Compound, Case, Theory, Remark, Result
amorphous In-Ga-Zn-O (In:Ga:Zn = 4:1:1), "O atom (neighbours Ga at 1.95 Å (which has 5 O), In at 2.14 Å (5 O), In at 2.16 Å (6 O), In at 2.20 Å (6 O)), pristine, quenched model 5, 1 eV broadening, energies calibrated against the measured ZnO peak", r2SCAN with half a core hole, such values missed their lab check; a learned potential made the glass, onset of the O K-edge absorption (where the cross-section reaches 0.25 Mb) 532.09 eV; centroid of the O K-edge absorption (over 528 to 548 eV) 538.91 eV; peak energy of the O K-edge absorption (1st of 3 peaks) 533.8 eV; peak energy of the O K-edge absorption (2nd of 3 peaks) 535.3 eV; peak energy of the O K-edge absorption (3rd of 3 peaks) 540.5 eV
amorphous Ga-Zn oxide (Ga:Zn = 1:1), "O atom (neighbours Ga at 1.83 Å (which has 4 O), Ga at 1.86 Å (4 O), Zn at 1.94 Å (4 O)), defect-free, quenched sample 4, 1 eV broadening, energy scale calibrated to ZnO's measured peak", r2SCAN with a full core hole, such values missed their lab check; a learned potential made the glass, onset of the O K-edge absorption (where the cross-section reaches 0.25 Mb) 532.70 eV; centroid of the O K-edge absorption (over 528 to 548 eV) 538.76 eV; peak energy of the O K-edge absorption (1st of 2 peaks) 535.7 eV; peak energy of the O K-edge absorption (2nd of 2 peaks) 537.4 eV
amorphous InGaO_x (In/Ga = 1/5), "O atom (neighbours Ga at 1.81 Å (which has 4 O), In at 2.15 Å (6 O), In at 2.15 Å (6 O)), pristine, quenched model 5, 1 eV broadening, energies calibrated against the measured ZnO peak", LAK with a full core hole on r2SCAN geometries, such values missed their lab check; a learned potential made the glass, onset of the O K-edge absorption (where the cross-section reaches 0.25 Mb) 532.23 eV; centroid of the O K-edge absorption (over 528 to 548 eV) 538.32 eV; peak energy of the O K-edge absorption (1st of 2 peaks) 533.6 eV; peak energy of the O K-edge absorption (2nd of 2 peaks) 539.7 eV
amorphous InZnO_x (In/Zn = 1/2), "O atom (of a hydroxyl; neighbours Zn at 2.04 Å (which has 4 O), In at 2.16 Å (6 O), Zn at 2.20 Å (5 O); H at 0.974 Å; 0.97 Å from the defect) at interstitial H (charge +1; as a hydroxyl; nearest metals Zn at 2.4 Å, Zn at 2.5 Å, Zn at 2.5 Å, In at 2.6 Å and Zn at 2.6 Å), broadened by 1 eV, energy scale aligned to the experimental peak of ZnO", r2SCAN with a full core hole, such values missed their lab check; a learned potential made the glass, onset of the O K-edge absorption (where the cross-section reaches 0.25 Mb) 533.69 eV; centroid of the O K-edge absorption (over 528 to 548 eV) 539.40 eV; peak energy of the O K-edge absorption (1st of 2 peaks) 535.7 eV; peak energy of the O K-edge absorption (2nd of 2 peaks) 541.2 eV
amorphous InGaO_x (In/Ga = 2/1), "O atom (neighbours Ga at 1.87 Å (which has 4 O), Ga at 1.95 Å (4 O), Ga at 1.97 Å (5 O), In at 2.44 Å (6 O)), pristine, quenched model 7, 1 eV broadening, energies calibrated against the measured ZnO peak", r2SCAN with a full core hole, such values missed their lab check; a learned potential made the glass, onset of the O K-edge absorption (where the cross-section reaches 0.25 Mb) 532.92 eV; centroid of the O K-edge absorption (over 528 to 548 eV) 538.75 eV; peak energy of the O K-edge absorption (1st of 2 peaks) 535.3 eV; peak energy of the O K-edge absorption (2nd of 2 peaks) 538.8 eV
amorphous In-Zn oxide (In:Zn = 5:1), "O atom (neighbours Zn at 2.11 Å (which has 5 O), In at 2.14 Å (6 O), In at 2.16 Å (5 O), In at 2.23 Å (6 O)), defect-free, quenched sample 6, 1 eV broadening, energy scale calibrated to ZnO's measured peak", r2SCAN with a full core hole, such values missed their lab check; a learned potential made the glass, onset of the O K-edge absorption (where the cross-section reaches 0.25 Mb) 531.51 eV; centroid of the O K-edge absorption (over 528 to 548 eV) 538.18 eV; peak energy of the O K-edge absorption (1st of 3 peaks) 533.5 eV; peak energy of the O K-edge absorption (2nd of 3 peaks) 537.9 eV; peak energy of the O K-edge absorption (3rd of 3 peaks) 543.4 eV
amorphous In-Ga-Zn oxide (In:Ga:Zn = 2:1:3), "O atom (of a hydroxyl; neighbours Zn at 2.07 Å (which has 5 O), In at 2.23 Å (6 O), In at 2.30 Å (6 O); H at 0.986 Å; 0.99 Å from the defect) at interstitial H (charge +1; as a hydroxyl; nearest metals In at 2.3 Å, Zn at 2.5 Å, In at 2.6 Å, Zn at 3.0 Å and In at 3.1 Å), 1 eV broadening, energy scale calibrated to ZnO's measured peak", r2SCAN with half a core hole, such values missed their lab check; a learned potential made the glass, onset of the O K-edge absorption (where the cross-section reaches 0.25 Mb) 533.74 eV; centroid of the O K-edge absorption (over 528 to 548 eV) 539.69 eV; peak energy of the O K-edge absorption (1st of 2 peaks) 536.1 eV; peak energy of the O K-edge absorption (2nd of 2 peaks) 540.3 eV
amorphous In-Ga-Zn-O (In:Ga:Zn = 10:1:1), "O atom (neighbours In at 2.11 Å (which has 4 O), In at 2.16 Å (5 O), In at 2.30 Å (5 O), In at 2.42 Å (6 O)), pristine, quenched model 6, 1 eV broadening, energies calibrated against the measured ZnO peak", r2SCAN with a full core hole, such values missed their lab check; a learned potential made the glass, onset of the O K-edge absorption (where the cross-section reaches 0.25 Mb) 530.94 eV; centroid of the O K-edge absorption (over 528 to 548 eV) 538.03 eV; peak energy of the O K-edge absorption (1st of 2 peaks) 532.8 eV; peak energy of the O K-edge absorption (2nd of 2 peaks) 538.1 eV
amorphous In-Zn oxide (In:Zn = 1:5), "mean spectrum of 8 random O atoms, defect-free, quenched sample 2, 1 eV broadening, energy scale calibrated to ZnO's measured peak", r2SCAN with half a core hole, such values missed their lab check; a learned potential made the glass, onset of the O K-edge absorption (where the cross-section reaches 0.25 Mb) 531.54 eV; centroid of the O K-edge absorption (over 528 to 548 eV) 538.75 eV; peak energy of the O K-edge absorption (1st of 2 peaks) 534.4 eV; peak energy of the O K-edge absorption (2nd of 2 peaks) 537.0 eV
amorphous In-Ga-Zn-O (In:Ga:Zn = 2:3:1), "O atom (neighbours Zn at 2.00 Å (which has 5 O), Zn at 2.02 Å (5 O), In at 2.14 Å (6 O), In at 2.21 Å (6 O)), pristine, quenched model 5, 1 eV broadening, energies calibrated against the measured ZnO peak", LAK with a full core hole on r2SCAN geometries, such values missed their lab check; a learned potential made the glass, onset of the O K-edge absorption (where the cross-section reaches 0.25 Mb) 531.46 eV; centroid of the O K-edge absorption (over 528 to 548 eV) 538.37 eV; peak energy of the O K-edge absorption (1st of 3 peaks) 532.7 eV; peak energy of the O K-edge absorption (2nd of 3 peaks) 537.9 eV; peak energy of the O K-edge absorption (3rd of 3 peaks) 541.4 eV
amorphous In-Ga-Zn oxide (In:Ga:Zn = 1:1:2), "O atom (of a hydroxyl; neighbours Ga at 1.87 Å (which has 4 O), In at 2.16 Å (5 O); H at 1.006 Å; 1.01 Å from the defect) at interstitial H (charge +1; as a hydroxyl; nearest metals Ga at 2.5 Å, Zn at 2.6 Å, Ga at 2.7 Å, In at 2.7 Å and In at 2.8 Å), 1 eV broadening, energy scale calibrated to ZnO's measured peak", LAK with a full core hole on r2SCAN geometries, such values missed their lab check; a learned potential made the glass; includes a lasting rearrangement of the glass, onset of the O K-edge absorption (where the cross-section reaches 0.25 Mb) 533.33 eV; centroid of the O K-edge absorption (over 528 to 548 eV) 539.88 eV; peak energy of the O K-edge absorption (1st of 2 peaks) 536.6 eV; peak energy of the O K-edge absorption (2nd of 2 peaks) 540.2 eV
amorphous InGaO_x (In/Ga = 1/2), "O atom (neighbours Ga at 1.79 Å (which has 4 O), Ga at 1.87 Å (4 O), Ga at 2.08 Å (5 O)), pristine, quenched model 4, 1 eV broadening, energies calibrated against the measured ZnO peak", LAK with a full core hole on r2SCAN geometries, such values missed their lab check; a learned potential made the glass, onset of the O K-edge absorption (where the cross-section reaches 0.25 Mb) 532.57 eV; centroid of the O K-edge absorption (over 528 to 548 eV) 539.11 eV; peak energy of the O K-edge absorption (1st of 4 peaks) 536.1 eV; peak energy of the O K-edge absorption (2nd of 4 peaks) 539.5 eV; peak energy of the O K-edge absorption (3rd of 4 peaks) 544.3 eV; peak energy of the O K-edge absorption (4th of 4 peaks) 547.2 eV
amorphous Ga-Zn oxide (Ga:Zn = 1:2), "O atom (neighbours Ga at 1.80 Å (which has 4 O), Zn at 1.88 Å (4 O), Zn at 1.93 Å (5 O)), defect-free, quenched sample 2, 1 eV broadening, energy scale calibrated to ZnO's measured peak", LAK with a full core hole on r2SCAN geometries, such values missed their lab check; a learned potential made the glass, onset of the O K-edge absorption (where the cross-section reaches 0.25 Mb) 532.28 eV; centroid of the O K-edge absorption (over 528 to 548 eV) 538.81 eV; peak energy of the O K-edge absorption (1st of 4 peaks) 534.2 eV; peak energy of the O K-edge absorption (2nd of 4 peaks) 536.8 eV; peak energy of the O K-edge absorption (3rd of 4 peaks) 538.8 eV; peak energy of the O K-edge absorption (4th of 4 peaks) 542.3 eV
reduced-density amorphous InGaZnO₄ (ρ = 4.75 g cm⁻³), "O atom (neighbours Zn at 2.01 Å (which has 4 O), Zn at 2.02 Å (4 O), In at 2.09 Å (6 O), In at 2.57 Å (6 O)), pristine, quenched model 7, 1 eV broadening, energies calibrated against the measured ZnO peak", r2SCAN with a full core hole, such values missed their lab check; a learned potential made the glass, onset of the O K-edge absorption (where the cross-section reaches 0.25 Mb) 531.42 eV; centroid of the O K-edge absorption (over 528 to 548 eV) 538.06 eV; peak energy of the O K-edge absorption (1st of 2 peaks) 534.2 eV; peak energy of the O K-edge absorption (2nd of 2 peaks) 541.6 eV
amorphous In-Ga-Zn-O (In:Ga:Zn = 1:1:4), O atom (of those within 4 Å) whose 1s level changes most at an O vacancy (charge +2), LAK with a full core hole on r2SCAN geometries, such values missed their lab check; a learned potential made the glass; some sites include a lasting rearrangement of the glass, "onset of the O K-edge absorption (where the cross-section reaches 0.25 Mb, with 1 eV broadening, calibrated to ZnO's measured peak, mean over 24 sites) 531.83 eV; onset of the O K-edge absorption (where the cross-section reaches 0.25 Mb, with 1 eV broadening, calibrated to ZnO's measured peak, lowest of 24 sites) 531.12 eV; onset of the O K-edge absorption (where the cross-section reaches 0.25 Mb, with 1 eV broadening, calibrated to ZnO's measured peak, highest of 24 sites) 533.03 eV; scatter (1σ) of the onset of the O K-edge absorption (over 24 sites) 0.51 eV; onset of the O K-edge absorption (where the cross-section reaches 0.25 Mb, with 1 eV broadening, calibrated to ZnO's measured peak, mean over the 4 sites where it's bonded to 1 Ga and 3 Zn) 532.15 eV; onset of the O K-edge absorption (where the cross-section reaches 0.25 Mb, with 1 eV broadening, calibrated to ZnO's measured peak, mean over the 5 sites where it's bonded to 1 In, 1 Ga and 1 Zn) 531.60 eV"
amorphous GaZnO_x (Ga/Zn = 1/5), "O atom (neighbours Zn at 1.89 Å (which has 4 O), Zn at 1.97 Å (4 O), Zn at 2.01 Å (4 O), Zn at 2.06 Å (5 O)), pristine, quenched model 1, 1 eV broadening, energies calibrated against the measured ZnO peak", r2SCAN with half a core hole, such values missed their lab check; a learned potential made the glass, onset of the O K-edge absorption (where the cross-section reaches 0.25 Mb) 531.89 eV; centroid of the O K-edge absorption (over 528 to 548 eV) 538.88 eV; peak energy of the O K-edge absorption (1st of 2 peaks) 537.0 eV; peak energy of the O K-edge absorption (2nd of 2 peaks) 545.9 eV
amorphous InGaO_x (In/Ga = 3/1), "O atom (neighbours In at 2.05 Å (which has 5 O), In at 2.11 Å (6 O), In at 2.12 Å (5 O)), pristine, quenched model 8, 1 eV broadening, energies calibrated against the measured ZnO peak", r2SCAN with half a core hole, such values missed their lab check; a learned potential made the glass, onset of the O K-edge absorption (where the cross-section reaches 0.25 Mb) 531.25 eV; centroid of the O K-edge absorption (over 528 to 548 eV) 538.44 eV; peak energy of the O K-edge absorption (1st of 5 peaks) 533.1 eV; peak energy of the O K-edge absorption (2nd of 5 peaks) 535.7 eV; peak energy of the O K-edge absorption (3rd of 5 peaks) 539.0 eV; peak energy of the O K-edge absorption (4th of 5 peaks) 541.1 eV
amorphous InZnO_x (In/Zn = 1/1), "O atom (neighbours Zn at 2.04 Å (which has 4 O), Zn at 2.05 Å (4 O), Zn at 2.07 Å (4 O), In at 2.07 Å (4 O); 2.31 Å from the defect) at an O vacancy (charge +2; the missing O was bonded to 2 In and 2 Zn; nearest metals In at 2.1 Å, In at 2.2 Å, Zn at 2.4 Å, Zn at 2.7 Å and Zn at 3.3 Å), broadened by 1 eV, energy scale aligned to the experimental peak of ZnO", r2SCAN with a full core hole, such values missed their lab check; a learned potential made the glass, onset of the O K-edge absorption (where the cross-section reaches 0.25 Mb) 530.84 eV; centroid of the O K-edge absorption (over 528 to 548 eV) 538.34 eV; peak energy of the O K-edge absorption (1st of 2 peaks) 535.6 eV; peak energy of the O K-edge absorption (2nd of 2 peaks) 544.1 eV
amorphous In-Zn oxide (In:Zn = 2:1), "O atom (neighbours Zn at 1.97 Å (which has 4 O), In at 2.05 Å (6 O), In at 2.15 Å (5 O), Zn at 2.30 Å (5 O)), defect-free, quenched sample 1, 1 eV broadening, energy scale calibrated to ZnO's measured peak", LAK with a full core hole on r2SCAN geometries, such values missed their lab check; a learned potential made the glass, onset of the O K-edge absorption (where the cross-section reaches 0.25 Mb) 531.58 eV; centroid of the O K-edge absorption (over 528 to 548 eV) 538.19 eV; peak energy of the O K-edge absorption (1st of 3 peaks) 533.4 eV; peak energy of the O K-edge absorption (2nd of 3 peaks) 537.2 eV; peak energy of the O K-edge absorption (3rd of 3 peaks) 539.3 eV
amorphous In-Ga-Zn oxide (In:Ga:Zn = 1:4:1), "O atom (neighbours Ga at 1.91 Å (which has 5 O), Zn at 1.92 Å (4 O), In at 2.44 Å (6 O)), defect-free, quenched sample 3, 1 eV broadening, energy scale calibrated to ZnO's measured peak", LAK with a full core hole on r2SCAN geometries, such values missed their lab check; a learned potential made the glass, onset of the O K-edge absorption (where the cross-section reaches 0.25 Mb) 531.39 eV; centroid of the O K-edge absorption (over 528 to 548 eV) 538.52 eV; peak energy of the O K-edge absorption (1st of 4 peaks) 533.2 eV; peak energy of the O K-edge absorption (2nd of 4 peaks) 537.6 eV; peak energy of the O K-edge absorption (3rd of 4 peaks) 540.4 eV; peak energy of the O K-edge absorption (4th of 4 peaks) 545.9 eV
amorphous Ga2O3, "mean spectrum of 8 random O atoms, defect-free, quenched sample 8, 1 eV broadening, energy scale calibrated to ZnO's measured peak", r2SCAN with half a core hole, such values missed their lab check; a learned potential made the glass, onset of the O K-edge absorption (where the cross-section reaches 0.25 Mb) 532.93 eV; centroid of the O K-edge absorption (over 528 to 548 eV) 539.47 eV; peak energy of the O K-edge absorption (1st of 2 peaks) 535.5 eV; peak energy of the O K-edge absorption (2nd of 2 peaks) 539.8 eV